DFT results

According to detailed balance with unit sticking on rev-vdW-DF2, MoH2Cp2 adsorbed on Si-terminated Mo5Si3(110) (remark: this method missed its lab check on binding energies) has a lg(k_des/s⁻¹) at T = 200 °C of 1.7, a lg(k_des/s⁻¹) at T = 300 °C of 4.5 and a lg(k_des/s⁻¹) at T = 400 °C of 6.4.

According to rev-vdW-DF2//r²SCAN+rVV10, AlN(0001), with NH2 on three in four of the top Al atoms and NH3 on the rest, after replacing 6.0 NH2 per nm² by F (1.00 nm² cell) (remark: the polar slab has an unscreened field) has an E_vac(modified) − E_vac(unmodified), each relative to the potential deep in the slab of 0.90 eV.

At the r²SCAN-D4//ωB97X-D3(BJ) level, the removal of CF3 from gaseous Ta(CF3)F4 to leave TaF4 (remark: not checked against measurements) shows a bond cleavage energy at 0 K of 2.67 eV.

At the r²SCAN-D4//ωB97X-D3(BJ) level, the gas-phase dissociation Ni(dmamp) → Ni + dmamp (dmamp: 1-dimethylamino-2-methyl-2-propoxo) (remark: not checked against measurements; the double hybrid and the other functionals disagree; an electronic state is unsure) shows a bond cleavage energy at 0 K of 3.54 eV.

At the r²SCAN+rVV10 with PBEsol's Born charges and ε∞ level, perovskite-phase SrTiO3 with Hf occupying 1 of the Ti sites in 4 formula units (epitaxial (001) film, 0% misfit strain, single-domain P1 phase, pseudocubic frame with a ≤ b, at 0 K and constant strain) (remark: this method missed its lab check; for one orientation of the dopants; the cell is polar, so this may be a frozen ferroelectric's response; omits the quantum motion that keeps real SrTiO3 non-polar) shows a mean static dielectric constant ε0 of 85.0, a zero-frequency dielectric constant for E ⊥ film plane of 51.6, a static dielectric constant along a of 97.1, a zero-frequency dielectric constant for E ∥ b of 106 and a static relative permittivity along the c axis of 51.6.

At the scalar-relativistic r²SCAN level, an isolated pair of neutral Cd and Hg atoms (lowest electronic state found, the interaction energy over the bare nuclei's repulsion) (remark: not checked against measurements) shows a V(r)/[Z₁Z₂e²/(4πε₀r)] at a separation of 0.4 Å of 0.0611, a V(r)/[Z₁Z₂e²/(4πε₀r)] at a separation of 0.45 Å of 0.0480, a V(r)/[Z₁Z₂e²/(4πε₀r)] at a separation of 0.5 Å of 0.0384, a V(r)/[Z₁Z₂e²/(4πε₀r)] at a separation of 0.6 Å of 0.0257, a V(r)/[Z₁Z₂e²/(4πε₀r)] at a separation of 0.7 Å of 0.0174 and a V(r)/[Z₁Z₂e²/(4πε₀r)] at a separation of 0.8 Å of 0.0118.

According to RPBE//r²SCAN+rVV10, the reaction Al* + 3 F* + 2 H(Me2amd)(g) → Al vacancy + AlF(Me2amd)2(g) + 2 HF(g) (Me2amd = N,N'-dimethylacetamidinate) at a top Al atom (originally bonded to 5 F) on amorphous form of AlF3 (1.39 nm² supercell) (remark: r2SCAN+rVV10 missed its lab check on which materials etch; one site of one small amorphous model) has a net reaction energy per atom removed of 2.96 eV.

According to r²SCAN with semicore states, an O atom (bonded to 3 In and 1 Ga at 1.98 to 2.25 Å) in amorphous In-Ga-Zn oxide (In:Ga:Zn = 3:1:1) (defect-free, quenched sample 1) (remark: such values missed their lab check; a learned potential made the glass) has a C_Q (e²qQ/h) of ¹⁷O of 2.20 MHz.

At the rev-vdW-DF2 level, SiCl2F adsorbed on the NiSi (010) facet terminated by nickel and silicon (b axis shortest, c axis longest) shows a q_ads (Bader) of -0.42 e, a work function change upon adsorption at one adsorbate per 1.16 nm² of 0.17 eV and a highest harmonic vibrational frequency of the adsorbate of 849 cm^-1.

At the ωB97M-V//ωB97X-D3(BJ) level, gaseous MnO3Cl (name: chlorotrioxomanganese) (remark: spin-contaminated) shows a ΔE_relax (cation, neutral geometry → rearranged cation geometry) of -1.64 eV.

At the r²SCAN+rVV10 level, the reaction 1/2 H2(g) → H(surface) on H/Rh(111) with 1.3 H atoms nm⁻² adsorbed on the originally clean surface (0.75 nm² supercell) (remark: this method missed its lab check; its electronic state is in doubt; r2SCAN+rVV10's magnetism here may be an artefact) shows a mean reaction energy between zero coverage and this coverage of -0.64 eV.

At the harmonic transition-state theory on rev-vdW-DF2 level, the transformation of surface-bound Hf(NH)I into surface-bound Hf(HI)N on the hafnium/nitrogen-terminated (100) face of HfN (remark: this method missed its lab check on barriers; the program warned about an electronic state) shows a base-10 logarithm of the forward reaction rate constant in s⁻¹ at 200 °C of -20.9, a base-10 logarithm of the forward reaction rate constant in s⁻¹ at 300 °C of -14.8, a base-10 logarithm of the forward reaction rate constant in s⁻¹ at 400 °C of -10.6 and a log₁₀ of the backward rate constant kb (s⁻¹) at 300 °C of 10.8.